Calculated properties

1. Ga-doped rutile TiO2 with 2 Ga replacing Ti and 2 interstitial H per 8 formula units, lowest-energy configuration in the search, zero-stress geometry, symmetry P1, a ≤ b along the parent rutile axes: DFT-PBEsol (remark: the same calculation in PBEsol on the r2SCAN+rVV10 structure missed its lab check) a-axis high-frequency permittivity ε_∞ 5.83, ε_∞ (E ∥ b) 5.89, optical permittivity ε_∞ along c 6.92
2. Hf-substituted perovskite SrTiO3 (1 Hf on Ti sites per 4 formula units), (001) film, +2% epitaxial strain, P1 structure, pseudocubic cell with a ≤ b: DFT (LDA) (remark: the same calculation in PBEsol on the r2SCAN+rVV10 structure missed its lab check; for one orientation of the dopants) a-axis high-frequency permittivity ε_∞ 5.39, ε_∞ (E ∥ b) 5.38, optical permittivity ε_∞ along c 5.60
3. rutile TiO2 with 2 Al for Ti and 1 O vacancy in 8 formula units, lowest arrangement found, stress-free, space group Cm, the ideal rutile cell's axes a ≤ b: PBEsol on r²SCAN+rVV10 geometries (remark: this method missed its lab check; a lower form of the rutile cell exists) a-axis high-frequency permittivity ε_∞ 5.57, ε_∞ (E ∥ b) 5.57, optical permittivity ε_∞ along c 6.51
4. Sn-substituted perovskite BaTiO3 (4 Sn on Ti sites per 8 formula units), one SQS realization, cell and ions fully relaxed at 0 GPa, Cc, axes a_pc ≤ b_pc ≤ c_pc: DFT (LDA) (remark: the same calculation in PBEsol on the r2SCAN+rVV10 structure missed its lab check) a-axis high-frequency permittivity ε_∞ 5.22, ε_∞ (E ∥ b) 5.18, optical permittivity ε_∞ along c 5.18
5. rutile cell of 8 TiO2 formula units with 2 Ti replaced with B and 1 O atom removed, lowest-energy configuration in the search, zero-stress geometry, symmetry P1, a ≤ b along the parent rutile axes: PBEsol on r²SCAN+rVV10 geometries (remark: this method missed its lab check; the rutile cell is probably only metastable) a-axis high-frequency permittivity ε_∞ 5.18, ε_∞ (E ∥ b) 4.98, optical permittivity ε_∞ along c 6.49
6. Ca-substituted perovskite SrTiO3 (4 Ca on Sr sites per 8 formula units), one quasi-random cell, (001) film clamped to the lattice of SrVO3, space group Pm, pseudocubic axes a ≤ b: DFT-PBEsol (remark: the same calculation in PBEsol on the r2SCAN+rVV10 structure missed its lab check; for one orientation of the dopants) a-axis high-frequency permittivity ε_∞ 6.15, ε_∞ (E ∥ b) 6.19, optical permittivity ε_∞ along c 5.66
7. (001) TiO2/GeO2 SL (anatase), 1/1 cation-plane stacking, zero stress, I-4m2, ideal anatase axes a ≤ b: PBEsol on r²SCAN+rVV10 geometries (remark: this method missed its lab check) a-axis high-frequency permittivity ε_∞ 5.29, ε_∞ (E ∥ b) 5.29, optical permittivity ε_∞ along c 5.36
8. perovskite polymorph of BaTiO3, (001) epilayer with 0% biaxial strain, sp. gr. R3m, pseudocubic a ≤ b: DFT-PBEsol (remark: the same calculation in PBEsol on the r2SCAN+rVV10 structure missed its lab check) a-axis high-frequency permittivity ε_∞ 6.00, ε_∞ (E ∥ b) 6.00, optical permittivity ε_∞ along c 6.01
9. perovskite polymorph of BaZrO3, (001) film at +2% biaxial strain, space group Fmmm, pseudocubic axes a ≤ b: PBEsol on r²SCAN+rVV10 geometries (remark: this method missed its lab check) a-axis high-frequency permittivity ε_∞ 4.94, ε_∞ (E ∥ b) 4.92, optical permittivity ε_∞ along c 4.96
10. rutile cell of 8 TiO2 formula units with 2 Ti replaced with La and 1 O atom removed, most stable configuration found, (110)-oriented film coherently strained on SnO2, P1 symmetry, ideal rutile axes with a ≤ b: PBEsol on r²SCAN+rVV10 geometries (remark: this method missed its lab check; the rutile cell is probably only metastable; the rutile cell is partly reconstructed; for one orientation of the dopants) a-axis high-frequency permittivity ε_∞ 4.93, ε_∞ (E ∥ b) 5.03, optical permittivity ε_∞ along c 5.30
11. RP-type layered perovskite Sr3Zr2O7, (001) film at 0% biaxial strain, space group Cmc21, the ideal Ruddlesden-Popper cell's axes a ≤ b: PBEsol on r²SCAN+rVV10 geometries (remark: this method missed its lab check) a-axis high-frequency permittivity ε_∞ 4.38, ε_∞ (E ∥ b) 4.38, optical permittivity ε_∞ along c 4.34
12. anatase TiO2 with 1 Nd for Ti and 1 interstitial H in 8 formula units, lowest arrangement found, stress-free, space group P1, the ideal anatase cell's axes a ≤ b: PBEsol on r²SCAN+rVV10 geometries (remark: this method missed its lab check) a-axis high-frequency permittivity ε_∞ 6.25, ε_∞ (E ∥ b) 5.88, optical permittivity ε_∞ along c 5.68
13. Sr-deficient perovskite SrTiO3 with 1 Sr-site vacancy and 1 Sr-site Ti per 4 f.u., most favorable arrangement found, cell and ions relaxed, space group P1, referred to pseudo-cubic axes a ≤ b ≤ c: r²SCAN+rVV10 (remark: not checked against measurements; from finite fields, so perhaps 2-3% low) a-axis high-frequency permittivity ε_∞ 4.95, ε_∞ (E ∥ b) 4.90, optical permittivity ε_∞ along c 4.59
14. rutile-type TiO2, (111) film of C2/c symmetry, in-plane lattice interpolated 25% of the way from unstrained to WO2, rutile prototype axes a ≤ b: DFT (LDA) (remark: the same calculation in PBEsol on the r2SCAN+rVV10 structure missed its lab check) a-axis high-frequency permittivity ε_∞ 7.18, ε_∞ (E ∥ b) 7.18, optical permittivity ε_∞ along c 8.79
15. perovskite polymorph of SrSnO3, biaxially strained (111) film, ε = -2%, space group P21/c, pseudo-cubic frame with a ≤ b ≤ c: DFT (LDA) (remark: the same calculation in PBEsol on the r2SCAN+rVV10 structure missed its lab check) a-axis high-frequency permittivity ε_∞ 4.29, ε_∞ (E ∥ b) 4.31, optical permittivity ε_∞ along c 4.31
16. TiO2:Mg,Ta (rutile, 1 Mg_Ti + 2 Ta_Ti in 8 f.u.), lowest-energy configuration found, zero stress, space group Imm2, ideal rutile axes a ≤ b: DFT-PBEsol (remark: the same calculation in PBEsol on the r2SCAN+rVV10 structure missed its lab check) a-axis high-frequency permittivity ε_∞ 6.27, ε_∞ (E ∥ b) 6.27, optical permittivity ε_∞ along c 7.11
17. perovskite cell of 4 SrTiO3 units with co-substitution of 1 Ti by Nb and 1 O by N, most favorable arrangement found, cell and ions relaxed, space group P4, referred to pseudo-cubic axes a ≤ b ≤ c: PBEsol on r²SCAN+rVV10 geometries (remark: this method missed its lab check) a-axis high-frequency permittivity ε_∞ 6.21, ε_∞ (E ∥ b) 6.21, optical permittivity ε_∞ along c 6.30
18. rutile cell of 16 TiO2 formula units with 2 Ti replaced with La and 1 O atom removed, lowest-energy configuration in the search, zero-stress geometry, symmetry P1, a ≤ b along the parent rutile axes: PBEsol on r²SCAN+rVV10 geometries (remark: this method missed its lab check; the rutile cell is partly reconstructed; the rutile cell can't hold a distortion that may lower it) a-axis high-frequency permittivity ε_∞ 6.04, ε_∞ (E ∥ b) 6.07, optical permittivity ε_∞ along c 6.83
19. rutile cell of 16 TiO2 formula units with 2 Ti replaced with Al and 1 O atom removed, epitaxial (001) film at a biaxial strain of +2%, most stable of the arrangements tested, Cm phase, in the ideal rutile frame with a ≤ b: DFT (LDA) (remark: the same calculation in PBEsol on the r2SCAN+rVV10 structure missed its lab check; the rutile cell can't hold a distortion that may lower it) a-axis high-frequency permittivity ε_∞ 6.09, ε_∞ (E ∥ b) 6.09, optical permittivity ε_∞ along c 7.68
20. B1 MgO with 1 substitutional Be on the Mg sublattice per 16-formula-unit supercell, (111) film clamped to the lattice of TiN, space group Cm, pseudocubic axes a ≤ b ≤ c: DFT-PBEsol (remark: the same calculation in PBEsol on the r2SCAN+rVV10 structure missed its lab check) a-axis high-frequency permittivity ε_∞ 3.20, ε_∞ (E ∥ b) 3.20, optical permittivity ε_∞ along c 3.20
21. (In, Sb) co-doped anatase TiO2 (1 In_Ti + 1 Sb_Ti in 8 f.u.), energetically preferred among sampled configurations, mechanically free, P1 structure, axes a ≤ b of the anatase parent cell: r²SCAN+rVV10 (remark: not checked against measurements; from finite fields, so perhaps 2-3% low) a-axis high-frequency permittivity ε_∞ 5.31, ε_∞ (E ∥ b) 5.20, optical permittivity ε_∞ along c 5.04
22. perovskite polymorph of CaHfO3, biaxially strained (111) film, ε = 0%, space group P21/c, pseudo-cubic frame with a ≤ b ≤ c: DFT (LDA) (remark: the same calculation in PBEsol on the r2SCAN+rVV10 structure missed its lab check) a-axis high-frequency permittivity ε_∞ 4.41, ε_∞ (E ∥ b) 4.50, optical permittivity ε_∞ along c 4.50
23. Mg-substituted CaTiO3 perovskite (1 Mg replacing Ti, 1 O vacancy, 8-f.u. cell), most favorable arrangement found, cell and ions relaxed, space group P1, referred to pseudo-cubic axes a ≤ b ≤ c: PBEsol on r²SCAN+rVV10 geometries (remark: this method missed its lab check) a-axis high-frequency permittivity ε_∞ 5.62, ε_∞ (E ∥ b) 5.61, optical permittivity ε_∞ along c 5.63
24. rutile cell of 8 TiO2 formula units in which tin replaces 1 of the titanium atoms, (101)-oriented film fully strained on IrO2, P-1 symmetry, axes of the ideal rutile cell: PBEsol on r²SCAN+rVV10 geometries (remark: this method missed its lab check; for one orientation of the dopants) a-axis high-frequency permittivity ε_∞ 7.09, ε_∞ (E ∥ b) 6.85, optical permittivity ε_∞ along c 8.09
25. anatase TiO2, (100) film at -2% biaxial strain, space group Imma, the ideal anatase cell's axes: DFT (LDA) (remark: the same calculation in PBEsol on the r2SCAN+rVV10 structure missed its lab check) a-axis high-frequency permittivity ε_∞ 6.70, ε_∞ (E ∥ b) 7.09, optical permittivity ε_∞ along c 6.21
26. perovskite-phase CaTiO3 with 1 scandium and 1 tantalum co-substituted for titanium in every 8 formula units, most favorable arrangement found, cell and ions relaxed, space group P1, referred to pseudo-cubic axes a ≤ b ≤ c: DFT (LDA) (remark: the same calculation in PBEsol on the r2SCAN+rVV10 structure missed its lab check) a-axis high-frequency permittivity ε_∞ 5.82, ε_∞ (E ∥ b) 5.85, optical permittivity ε_∞ along c 5.85
27. perovskite polymorph of NdLuO3, space group Pnma, zero stress, pseudocubic axes with a ≤ b ≤ c: DFT (LDA) (remark: the same calculation in PBEsol on the r2SCAN+rVV10 structure missed its lab check) a-axis high-frequency permittivity ε_∞ 4.68, ε_∞ (E ∥ b) 4.68, optical permittivity ε_∞ along c 4.38
28. rutile cell of 8 TiO2 formula units with 2 Ti replaced with La and 1 O atom removed, lowest-energy configuration sampled, (110) thin film at +2% biaxial epitaxial strain, space group P1, axes referred to ideal rutile with a ≤ b: PBEsol on r²SCAN+rVV10 geometries (remark: this method missed its lab check; the rutile cell is partly reconstructed; for one orientation of the dopants) a-axis high-frequency permittivity ε_∞ 4.97, ε_∞ (E ∥ b) 5.07, optical permittivity ε_∞ along c 5.48
29. rutile cell of 16 TiO2 formula units with 2 Ti replaced with Dy and 1 O atom removed, lowest-energy configuration in the search, zero-stress geometry, symmetry P1, a ≤ b along the parent rutile axes: DFT-PBEsol (remark: the same calculation in PBEsol on the r2SCAN+rVV10 structure missed its lab check; the rutile cell is partly reconstructed; the rutile cell can't hold a distortion that may lower it) a-axis high-frequency permittivity ε_∞ 6.21, ε_∞ (E ∥ b) 6.12, optical permittivity ε_∞ along c 7.07
30. a (110) superlattice of perovskite SrTiO3 and SrZrO3, 1 and 1 cation planes in turn, stress-free, space group P21, pseudocubic axes a ≤ b: PBEsol on r²SCAN+rVV10 geometries (remark: this method missed its lab check) a-axis high-frequency permittivity ε_∞ 5.18, ε_∞ (E ∥ b) 5.20, optical permittivity ε_∞ along c 4.85
31. Ruddlesden-Popper Ca3Zr2O7, (001) film at 0% biaxial strain, space group Cmc21, the ideal Ruddlesden-Popper cell's axes a ≤ b: DFT (LDA) (remark: the same calculation in PBEsol on the r2SCAN+rVV10 structure missed its lab check) a-axis high-frequency permittivity ε_∞ 4.42, ε_∞ (E ∥ b) 4.42, optical permittivity ε_∞ along c 4.30
32. anatase-type TiO2 doped with 1 Ti-site Ca and 2 O-site F per 8 formula units, lowest-energy config. found, stress = 0, SG P-42m, ideal anatase axes, a ≤ b: DFT-PBEsol (remark: the same calculation in PBEsol on the r2SCAN+rVV10 structure missed its lab check) a-axis high-frequency permittivity ε_∞ 5.58, ε_∞ (E ∥ b) 5.58, optical permittivity ε_∞ along c 5.26